Compound	System	Method	Remark	Result
hydroxylated (-111) surface of monoclinic HfO2 with 2.3 terminal and 2.3 bridging OH groups per nm²	surface Hf atom (bonded to 7 O; 1.5 Å below the adsorbate-free surface's top heavy atom) beside reacted Ta(NtBu)(NEt2)3 (turned into C16H40N4Ta (with H from the slab, on O)), coverage 0.57 per nm²	PBEsol ΔSCF on r2SCAN+rVV10 geometries	its lab check passed, but had no case like this; its calibration, in a metal, may not carry over; other products may be lower; less sure for a transition metal in a compound	Hf 4f7/2 core ionization energy (relative to the vacuum level of the surface with no adsorbate, calibrated using one experimental peak) 20.76 eV
N out-diffusion at the Si-terminated MnP-type RhSi(011) surface	axes b < a < c, the most weakly bound atom of an adsorbed layer of 5.1 N atoms/nm² (4 per cell), with the others left on the surface, from its most stable site up to 2.15 Å deep to that on the surface	BEEF-vdW on rescaled rev-vdW-DF2 geometries	not checked against measurements; the saddle leads to a state with another adatom moved	overall energy barrier without zero-point correction 1.04 eV